Computed values

With PBE, we obtain for KSbO3 (R-3) a m$_e$* of 0.45 mₑ. Calculations on a freestanding sheet of ordered In$_{0.5}$Ga$_{0.5}$Se (biaxially strained in plane by +2.4%) with HSE06@PBE yield a theoretical minimum direct band gap of 2.028 eV. Calculations on ordered Sn$_{0.5}$Si$_{0.5}$C (P$\bar{4}$m2) (uniaxial strain ε = +0.8% along [100]) with PET-MAD-S 1.6 (machine-learned potential) yield a V/N of 13.1 Å³/atom. Calculations on a freestanding sheet of GeBiSbS$_4$ (biaxially strained in plane by +2%) with HSE06@PBE (remark: doubtful) yield a conduction band minimum below the vacuum level of 5.10 eV.